At the r2SCAN level, Cu2CrScO4 (space group C2/m, #12) shows a polycrystalline shear modulus in the Voigt-Reuss-Hill approximation of 54.52 GPa, an E_VRH of 147.0 GPa, a maximum zone-centre vibrational frequency of the computational cell of 746.1 cm^-1, a maximum site-projected spin moment of 2.624 Bohr magnetons, a VRH Poisson's ratio of 0.348 and a longitudinal wave speed cL in a polycrystal of 6.794 km s⁻¹.
At the PBEsol level, Ga2Al2AsSb3 (space group R3m, #160) shows a polycrystalline shear modulus in the Voigt-Reuss-Hill approximation of 30.62 GPa, an E_VRH of 77.50 GPa, an elastic stiffness coefficient c11 of 99.37 GPa, an elastic stiffness coefficient c12 of 34.61 GPa, an elastic stiffness coefficient c13 of 29.54 GPa and an elastic stiffness coefficient c33 of 110.3 GPa.